First-principles data

Al(C2H5)Cl adsorbed on Al-terminated D023-ZrAl3(110) / rev-vdW-DF2 (remark: this method missed its lab check) / formation energy (reference phases: Al(s), CH4(g), HCl(g), H2(g)): -0.92 eV
the reaction SiH3Cl* → SiH2Cl* + H* on Si-terminated C54-TiSi2(111) precovered with 3.9 (Cp) per nm², 1.82 nm² cell / harmonic transition-state theory on r2SCAN+rVV10//rev-vdW-DF2 (remark: the same calculation in rev-vdW-DF2 missed its lab check on clean surfaces' barriers; the layer has a lower arrangement that the search missed; the barrier may be too high, as the path starts above the reactants' lowest state; the path may rise further; only an estimate, as no saddle converged) / log10 k_fwd (s⁻¹) at 200 °C: -0.8 / log10 k_fwd (s⁻¹) at 300 °C: 1.2 / log10 k_fwd (s⁻¹) at 400 °C: 2.7 / log10 of the reactive sticking probability at 300 °C, assuming no blocking by the layer: -10.9
(101)-oriented alpha-cristobalite SiO2 with 4.9 Q3 Si-OH surface sites per nm², band of the bend of CH bonded to two C and O (mixed with the umbrella of CH3 bonded to C; 6 modes per cell) at the reacting site after the step O-H* + Hf(OiPr)4 → O-Hf(OiPr)3* + iPrOH, 1.6 nm² per periodic cell / DFT (PBEsol) (remark: such values missed their lab check in r2SCAN+rVV10; another conformer than in r2SCAN+rVV10; the product may have lower forms) / intensity-weighted band center in the harmonic approximation: 1301 1/cm
HfZrO4 in Pc, Sc on Hf's site next to Ta on Hf's site, polar orthorhombic phase, Hf and Zr in alternate (001) planes, charge +1, spin 1/2, about C1 symmetry, nucleus: O with 1 Hf at 2.02 Å, 1 Zr at 2.13 Å and 1 Sc at 2.15 Å, 2.68 Å from the atom with the most spin / r2SCAN on HSE06 geometries (remark: in a test radical the isotropic part was over 25% off the all-electron value) / ¹⁷O hyperfine coupling (Axx + Ayy + Azz)/3: -12.2 MHz / anisotropic ¹⁷O hyperfine coupling constant b (A∥ = a + 2b): -13.1 MHz
ZrSiO4 in I41/amd, La on Zr's site next to interstitial H, in its lowest form at each charge / DD-r2SCAN (remark: the supercell may bias an open shell's anisotropy; not checked against measurements) / formation energy shift per percent of tensile biaxial (001) strain, q = +2, at EF = EV: -286 meV/% / strain sensitivity of the defect formation energy under [100] uniaxial tensile stress, signed minimum over orientations (q = +2, Fermi level at VBM): -152 meV/% / upper limit over orientations of the formation energy vs. tensile strain slope, uniaxial stress along [100], charge +2, Fermi energy at the valence band edge: -120 meV/%
2H-aluminium nitride, Si–Y defect pair (Si_{Al}–Y_{Al}), charge state -1, C1 symmetry / r2SCAN meta-GGA / mean separation of the defect's silicon atom from 3 neighbouring nitrogen atoms: 1.824 angstrom / net integrated spin magnetization: 0 μB
Cl transfer from adsorbed Al(N(CH3)2)2Cl to the Al-terminated NiAl(100) surface to leave adsorbed Al(N(CH3)2)2 / rev-vdW-DF2 (remark: this method missed its lab check) / activation barrier relative to the adsorbed reactant: 0.76 eV / energy of the activated complex relative to the reactant in the gas phase: -2.82 eV
outward B diffusion at Rh(110), areal density 1.6 B atoms/nm², from the strongest binding site no more than 2.15 Å below the surface to the strongest one on it / r2SCAN+rVV10 on rescaled rev-vdW-DF2 geometries (remark: not checked against measurements; a host atom moved far off its site) / energy barrier for the entire pathway, neglecting zero-point vibrational energy: 0.16 eV